We ran DFT-r2SCAN on lanthanum replacing gallium (La_Ga) in cubic ordered Ga0.25Al0.75P in P-43m, #215 (ordered alloy) (remark: this charge state isn't settled) and found that its distance from the La atom to its nearest neighbour, P (charge +1) is 2.73 Å, its displacement of the La atom from the lattice site (charge +1) is 0.54 Å, its distance from the La atom to its nearest neighbour, P (charge 0) is 2.76 Å and its displacement of the La atom from the lattice site (charge 0) is 0.10 Å.